{"compound": "tetragonal NaZnSb", "space_group": "P4/nmm", "system": "(100) surface plane, 8.8 Å slab", "method": "PET-MAD-S 1.6 (machine-learned potential)", "surface energy [J/m2]": 0.45}
{"compound": "tetragonal CdO", "space_group": "P4_2/mnm", "system": "(001) surface plane, 5.4 Å slab", "measured": "CdO (Fm-3m): mean surface energy 0.5 J/m² (rough surface enthalpy from heat of dissolution of powder, heat of solution calorimetry)", "method": "r²SCAN+rVV10", "surface energy [J/m2]": 1.26}
{"compound": "monoclinic InGaS3", "space_group": "Cm", "system": "(010) surface plane, 3.8 Å slab", "method": "PET-OMAD-S (machine-learned potential)", "surface energy [J/m2]": 0.31}
{"compound": "TiNbGa2", "space_group": "Pmmm", "system": "(110) surface, 6.8 Å film", "method": "MACE-MPA-0 (machine-learned potential)", "surface energy [J/m2]": 1.53}
{"compound": "bcc Fe", "system": "(001) surface plane, 9.9 Å slab", "measured": "Fe (δ, Im-3m): mean surface energy 1.91 J/m² (at melting point, in argon, zero creep)", "method": "PBE+rVV10L", "remark": "doubtful: it includes the strain energy of another functional's geometry", "surface energy [J/m2]": 2.92}
{"compound": "orthorhombic ordered Hf0.5Zr0.5C", "space_group": "Pmmn", "system": "(010) surface plane, 7.0 Å slab", "method": "PBEsol", "surface energy [J/m2]": 1.93}
{"compound": "tetragonal VNbO4", "space_group": "I4_1md", "system": "(110) surface plane, 9.4 Å slab", "method": "SevenNet-l3i5 (machine-learned potential)", "surface energy [J/m2]": 0.89}
{"compound": "Ta4N5", "space_group": "I4/m", "system": "(001) surface, 8.5 Å film", "method": "PBE", "remark": "doubtful: it includes the strain energy of another functional's geometry", "surface energy [J/m2]": 1.55}
{"compound": "MgZnO2", "space_group": "P4/mmm", "system": "(110) surface, 17.0 Å film", "method": "PBEsol", "surface energy [J/m2]": 0.87}
{"compound": "orthorhombic HfSnO4", "space_group": "Cmmm", "system": "(100) surface plane, 13.6 Å slab", "method": "r²SCAN", "surface energy [J/m2]": 1.17}
{"compound": "B2 RbBr", "system": "(110) surface plane, 11.5 Å slab", "method": "PET-OMAD-S (machine-learned potential)", "surface energy [J/m2]": 0.16}
{"compound": "bcc Ra", "system": "(110) surface plane, 7.2 Å slab", "method": "PET-MAD-S 1.6 (machine-learned potential)", "surface energy [J/m2]": 0.25}